Calculated properties

| Compound | Space group | System | Functional | Reflectivity at 555 nm [%] | −ε1/ε2 at 555 nm | Perceptual lightness L* | CIELAB a* | Color coordinate b* | Chroma |
|---|---|---|---|---|---|---|---|---|---|
| GaSn2Bi | I-42d | wavelength: 555, thickness: 200 | DFT (r2SCAN) | 43 | 0.00 | 72.1 | -1 | -5 | 5 |